Calculated properties

Q: What does phonons alone in r²SCAN, at 300 K give for cubic AlRu2Si [Fm-3m, no. 225]?
A: The electronic mean free path ℓ at T = 300 K calculated with r²SCAN is 18.3 nm.